## tetragonal lead titanate, (001) biaxial strain, ε∥ = +1%, ε⊥ = 0
SCAN results
computed energy gap: 2.2 eV

## PbSnP₂ [R3m, rhombohedral], +3% biaxial strain parallel to (0001)
PET-MAD-S 1.6+D3(BJ) (machine-learned potential) results
remark: without LO-TO splitting
top zone-centre optical mode: 365 1/cm

## zirconium titanate [Pmn2₁, orthorhombic], -1% biaxial strain parallel to (001)
PET-MAD-S 1.6 (machine-learned potential) results
atomic volume: 19 A^3/atom

## Mo₂TeS₃ [Cm, monoclinic], uniaxial [001] strain of +3%
CHGNet 0.3.0+D3(BJ) (machine-learned potential) results
atomic volume: 19 A^3/atom

## Rb₂Ca₂Cl₅Br [Cmmm, orthorhombic]
DFT-PBEsol results
Debye temperature from elastic constants: 221.6 K

## PbSbAsO6 [P-31c], -1.2% biaxial strain in the (0001) plane
DFT-PBEsol results
lattice strain perpendicular to the (0001) planes: 1.277 %

## GeSiS2Se2 [C2], +1% uniaxial strain along [001], other dimensions held
PET-OMat-S (machine-learned potential) results
remark: doubtful: it relaxed to a cell whose proportions differ from the given one's by over 8%
strain energy per atom: 0.298 meV/atom
uniaxial stress (tension positive): 0.370 GPa

## ScCu₂InO₄ [P3̄m1, trigonal]
DFT-HSE06 results
computed smallest valence-to-conduction band gap at the same k-point: 3.080 eV

## HfZrTiN₃ [P3m1, trigonal]
PET-OMat-S (machine-learned potential) results
atomic volume: 11 A^3/atom

## CoCd₂ [Fddd, orthorhombic]
DFT-PBE results
DOS within ~0.4 eV of EF: 0.631 states/eV per atom
spin polarization P close to the Fermi level: -38.46 %
largest atomic spin magnetic moment: 1.206 μ_B

## KW₃O₉ [P6mm, hexagonal]
DFT-PBE results
atomic volume: 14 A^3/atom

## Ba₂ZrTiO₆ [P4/mmm, tetragonal], uniaxial [110] strain of -1%
DFT (LDA) results
computed smallest valence-to-conduction band gap at the same k-point: 1.921 eV